(110) Mn₂FeN₂ surface (space group I4/mmm, No. 139) / r2SCAN / surface energy per unit area 0.94 J/m²
(310) γ′-tetrairon nitride surface / r2SCAN / surface energy per unit area 1.98 J/m²
(110) Fe₁₃Co₂Rh₅ surface (space group I4/mmm, No. 139) / r2SCAN / surface energy per unit area 2.67 J/m²
MgAl₂O₄ (magnesium aluminate) (space group Cmmm, No. 65), (010) face / r2SCAN / surface energy per unit area 0.86 J/m²; vs measured: MgAl2O4 (spinel, Fd-3m): mean surface energy = 1.8 J/m² (surface enthalpy, derived indirectly, oxide melt solution calorimetry)
(112̄1) MoAl₅ surface (space group P6₃22, No. 182) / r2SCAN / surface energy per unit area 1.69 J/m²
Y2CrNiSi4 (space group Pmmn), (100) surface / r2SCAN / surface energy per unit area 1.67 J/m²
HfTa4C4As (space group P63/mmc), (0001) surface / r2SCAN / surface energy per unit area 1.37 J/m²
(112) CaMg₂Se₃ surface (space group I4/mmm, No. 139) / r2SCAN+rVV10 / surface energy per unit area 0.62 J/m²